r2SCAN predicts that Mg1 O6 Si2 Zn1 [C2/c] (at 600 K) has a κ_lat of 3.7 W/(m·K), a phonon thermal conductivity of the isotopically pure crystal of 3.8 W/(m·K), a lattice thermal conductivity of a polycrystal with 100 nm grains of 3.2 W/(m·K), a lattice contribution to the thermal diffusivity of 1.1 mm²/s, a volumetric specific heat at constant volume of 3.32 MJ/(m³ K) and a heat-capacity-weighted anharmonic linewidth (% of frequency) of 3.6.

r2SCAN+rVV10 gives triclinic NbS₃ (at 300 K) an a-axis lattice thermal conductivity of 15 W/(m·K), a LTC along the b-axis of 21 W/(m·K) and a c-axis lattice thermal conductivity of 1.8 W/(m·K).

r2SCAN+U+rVV10 gives Mo2 O5 [Pmmn] (at 600 K) a κ_lat of 5.4 W/(m·K), a phonon thermal conductivity of the isotopically pure crystal of 5.4 W/(m·K), a lattice thermal conductivity of a polycrystal with 100 nm grains of 4.3 W/(m·K), a lattice contribution to the thermal diffusivity of 1.9 mm²/s, a volumetric specific heat at constant volume of 2.77 MJ/(m³ K) and a heat-capacity-weighted anharmonic linewidth (% of frequency) of 2.8.

r2SCAN gives Ba3 Ge1 O5 [P4/ncc] (at 300 K) an a-axis lattice thermal conductivity of 1.3 W/(m·K), a LTC along the b-axis of 1.3 W/(m·K) and a c-axis lattice thermal conductivity of 1.4 W/(m·K).

r2SCAN predicts that SrIn2N2 [P63/mmc] (at 600 K) has a κ_lat of 6.5 W/(m·K), a phonon thermal conductivity of the isotopically pure crystal of 6.5 W/(m·K), a lattice thermal conductivity of a polycrystal with 100 nm grains of 4.7 W/(m·K), a lattice contribution to the thermal diffusivity of 2.9 mm²/s, a volumetric specific heat at constant volume of 2.26 MJ/(m³ K) and a heat-capacity-weighted anharmonic linewidth (% of frequency) of 4.2.

r2SCAN gives Au1 In1 S1 [P2₁/c] (at 600 K) an a-axis lattice thermal conductivity of 4.6 W/(m·K), a LTC along the b-axis of 4.1 W/(m·K) and a c-axis lattice thermal conductivity of 2.0 W/(m·K).

r2SCAN gives Ba6 Hf1 O8 [Fm-3m] (at 300 K) a κ_lat of 1.9 W/(m·K), a phonon thermal conductivity of the isotopically pure crystal of 1.9 W/(m·K), a lattice thermal conductivity of a polycrystal with 100 nm grains of 1.6 W/(m·K), a lattice contribution to the thermal diffusivity of 1.0 mm²/s, a volumetric specific heat at constant volume of 1.79 MJ/(m³ K) and a heat-capacity-weighted anharmonic linewidth (% of frequency) of 5.5.

r2SCAN+rVV10 gives Ca3 I3 P1 [I4₁32] (at 600 K) a κ_lat of 0.73 W/(m·K), a phonon thermal conductivity of the isotopically pure crystal of 0.78 W/(m·K), a lattice thermal conductivity of a polycrystal with 100 nm grains of 0.60 W/(m·K), a lattice contribution to the thermal diffusivity of 0.59 mm²/s, a volumetric specific heat at constant volume of 1.24 MJ/(m³ K) and a heat-capacity-weighted anharmonic linewidth (% of frequency) of 4.5.

r2SCAN predicts that MoO3 [P63/m] (at 300 K) has an a-axis lattice thermal conductivity of 1.7 W/(m·K), a LTC along the b-axis of 1.7 W/(m·K) and a c-axis lattice thermal conductivity of 8.8 W/(m·K).

r2SCAN predicts that Cr3 Se8 Sn2 [C2/m] (at 600 K) (remark: metallic, and in good metals electrons carry most of the heat; the lattice part leaves out scattering by electrons, so may be too high) has a κ_lat of 1.1 W/(m·K), a phonon thermal conductivity of the isotopically pure crystal of 1.1 W/(m·K), a lattice thermal conductivity of a polycrystal with 100 nm grains of 0.87 W/(m·K), a lattice contribution to the thermal diffusivity of 0.63 mm²/s, a volumetric specific heat at constant volume of 1.73 MJ/(m³ K) and a heat-capacity-weighted anharmonic linewidth (% of frequency) of 4.6.

r2SCAN gives F6 Mg1 Zn2 [P4₂/mnm] (at 300 K) an a-axis lattice thermal conductivity of 7.0 W/(m·K), a LTC along the b-axis of 7.0 W/(m·K) and a c-axis lattice thermal conductivity of 8.2 W/(m·K).

r2SCAN predicts that Cu1 Gd2 K1 S4 [Cmcm] (at 300 K) has an a-axis lattice thermal conductivity of 4.5 W/(m·K), a LTC along the b-axis of 2.1 W/(m·K) and a c-axis lattice thermal conductivity of 2.4 W/(m·K).

r2SCAN predicts that Ba1 F1 Ga1 O4 Sr2 [I4/mcm] (at 600 K) has an a-axis lattice thermal conductivity of 1.6 W/(m·K), a LTC along the b-axis of 1.6 W/(m·K) and a c-axis lattice thermal conductivity of 1.7 W/(m·K).

r2SCAN gives Ba1 Cu1 O2 [Cmcm] (at 600 K) an a-axis lattice thermal conductivity of 2.0 W/(m·K), a LTC along the b-axis of 2.5 W/(m·K) and a c-axis lattice thermal conductivity of 3.9 W/(m·K).

r2SCAN+rVV10 predicts that Ca5 Mn1 Se6 [C2/m] (at 300 K) has an a-axis lattice thermal conductivity of 4.5 W/(m·K), a LTC along the b-axis of 4.2 W/(m·K) and a c-axis lattice thermal conductivity of 4.6 W/(m·K).

r2SCAN predicts that Cd2SnGeP4 [I-4] (at 300 K) has a κ_lat of 14 W/(m·K), a phonon thermal conductivity of the isotopically pure crystal of 14 W/(m·K), a lattice thermal conductivity of a polycrystal with 100 nm grains of 4.5 W/(m·K), a lattice contribution to the thermal diffusivity of 8.8 mm²/s, a volumetric specific heat at constant volume of 1.56 MJ/(m³ K) and a heat-capacity-weighted anharmonic linewidth (% of frequency) of 0.57.